First-principles data

We ran DFT (PBEsol) on Zr₅ScC₃ (Cm) and found that its bulk modulus is 121 GPa.
When KLi5F6 (C2/m) is calculated with DFT (PBEsol), the calculated energy gap is 7.50 eV.